First-principles data

When Sb4O7 (P-1) is calculated with LDA, the directional harmonic mean hole mass ⟨1/m<sub>h</sub>*⟩⁻¹ is 1.533 m0. When monoclinic Ca<sub>2</sub>Nb<sub>2</sub>O<sub>7</sub> (C2/m, no. 12) is calculated with vdW-DF-cx (remark: doubtful), the directional harmonic mean hole mass ⟨1/m<sub>h</sub>*⟩⁻¹ is 1.792 m0. When Na2CdSiSe2Te2 (C2) is calculated with SCAN+rVV10, the directional harmonic mean hole mass ⟨1/m<sub>h</sub>*⟩⁻¹ is 0.997 m0. We ran vdW-DF3-opt1 on AgAl3P2Se2 (P-4m2) (remark: doubtful) and found that its directional harmonic mean hole mass ⟨1/m<sub>h</sub>*⟩⁻¹ is 0.469 m0. When orthorhombic K<sub>2</sub>PdS<sub>2</sub> (Cmc2<sub>1</sub>, no. 36) is calculated with BLYP (remark: doubtful), the directional harmonic mean hole mass ⟨1/m<sub>h</sub>*⟩⁻¹ is 1.634 m0. We ran PBEsol on trigonal K<sub>2</sub>SeO<sub>3</sub> (P-3m1, no. 164) and found that its directional harmonic mean hole mass ⟨1/m<sub>h</sub>*⟩⁻¹ is 3.405 m0, its C11 is 43.63 GPa, its C12 is 30.51 GPa, its C13 is 16.76 GPa, its C33 is 38.42 GPa and its C44 is 1.68 GPa. We ran PBEsol on CaIn2S4 (Cccm) and found that its directional harmonic mean hole mass ⟨1/m<sub>h</sub>*⟩⁻¹ is 0.674 m0, its Voigt–Reuss–Hill shear modulus is 20.91 GPa, its aggregate Young's modulus Y (VRH) is 53.62 GPa, its ν<sub>VRH</sub> is 0.282 and its polycrystalline longitudinal sound velocity is 4.142 km s⁻¹. We ran PBEsol on monoclinic FrRb<sub>2</sub>I<sub>2</sub>Br (Cm, no. 8) (remark: doubtful) and found that its directional harmonic mean hole mass ⟨1/m<sub>h</sub>*⟩⁻¹ is 1.464 m0. When trigonal Pb<sub>2</sub>CdI<sub>6</sub> (P-31m, no. 162) is calculated with rev-vdW-DF2, the directional harmonic mean hole mass ⟨1/m<sub>h</sub>*⟩⁻¹ is 0.696 m0, the Voigt–Reuss–Hill shear modulus is 6.25 GPa, the aggregate Young's modulus Y (VRH) is 16.39 GPa, the C11 is 28.50 GPa and the C12 is 9.99 GPa. We ran LDA on tetragonal Al<sub>2</sub>CS (I-42d, no. 122) (remark: doubtful) and found that its directional harmonic mean hole mass ⟨1/m<sub>h</sub>*⟩⁻¹ is 0.498 m0. We ran EV93 on tetragonal InAl<sub>4</sub>Sb<sub>5</sub> (I-4m2, no. 119) and found that its directional harmonic mean hole mass ⟨1/m<sub>h</sub>*⟩⁻¹ is 0.191 m0. We ran TASK on Al3P2As (I-4m2) and found that its directional harmonic mean hole mass ⟨1/m<sub>h</sub>*⟩⁻¹ is 0.355 m0. We ran r2SCAN on orthorhombic Na<sub>2</sub>Al<sub>2</sub>Po<sub>3</sub>Te (Fmm2, no. 42) (remark: doubtful) and found that its directional harmonic mean hole mass ⟨1/m<sub>h</sub>*⟩⁻¹ is 0.444 m0. When monoclinic SrZn<sub>2</sub>Cl<sub>4</sub>F<sub>2</sub> (C2/m, no. 12) is calculated with AM05 (remark: doubtful), the directional harmonic mean hole mass ⟨1/m<sub>h</sub>*⟩⁻¹ is 2.132 m0. We ran r2SCAN on tetragonal Ba<sub>2</sub>IrH<sub>5</sub> (I4mm, no. 107) (remark: doubtful) and found that its directional harmonic mean hole mass ⟨1/m<sub>h</sub>*⟩⁻¹ is 2.622 m0. When monoclinic Li<sub>2</sub>TlInI<sub>4</sub> (P2/m, no. 10) is calculated with r2SCAN+rVV10, the directional harmonic mean hole mass ⟨1/m<sub>h</sub>*⟩⁻¹ is 0.474 m0. We ran AK13 on tetragonal SrZn<sub>3</sub>S<sub>4</sub> (P4/mmm, no. 123) (remark: doubtful) and found that its directional harmonic mean hole mass ⟨1/m<sub>h</sub>*⟩⁻¹ is 1.056 m0. When trigonal SrMg<sub>5</sub>As<sub>4</sub> (P-3m1, no. 164) is calculated with PBEsol, the directional harmonic mean hole mass ⟨1/m<sub>h</sub>*⟩⁻¹ is 0.199 m0, the Voigt–Reuss–Hill shear modulus is 29.66 GPa, the aggregate Young's modulus Y (VRH) is 75.16 GPa, the C11 is 97.49 GPa and the C12 is 43.29 GPa. We ran r2SCAN on Ca2SiF8 (C2/m) (remark: doubtful) and found that its directional harmonic mean hole mass ⟨1/m<sub>h</sub>*⟩⁻¹ is 3.505 m0. We ran rVV10 on YPSe4 (P-1) (remark: doubtful) and found that its directional harmonic mean hole mass ⟨1/m<sub>h</sub>*⟩⁻¹ is 1.133 m0. We ran r2SCAN+D4 on orthorhombic AlIn<sub>3</sub>AsSb<sub>3</sub> (Pmm2, no. 25) (remark: doubtful: the gap is so narrow that the bands may be inverted) and found that its directional harmonic mean hole mass ⟨1/m<sub>h</sub>*⟩⁻¹ is 0.307 m0. We ran SCAN+rVV10 on hexagonal Cd<sub>2</sub>MnS<sub>3</sub> (P6<sub>3</sub>mc, no. 186) (remark: not the ground state) and found that its directional harmonic mean hole mass ⟨1/m<sub>h</sub>*⟩⁻¹ is 0.455 m0 and its largest atomic spin magnetic moment is 4.456 μB. When orthorhombic YTaN<sub>2</sub>O (Pmc2<sub>1</sub>, no. 26) is calculated with HLE17 (remark: doubtful), the directional harmonic mean hole mass ⟨1/m<sub>h</sub>*⟩⁻¹ is 0.753 m0. When Au2In2Se3S (Pm) is calculated with r2SCAN+D3(BJ), the directional harmonic mean hole mass ⟨1/m<sub>h</sub>*⟩⁻¹ is 0.500 m0.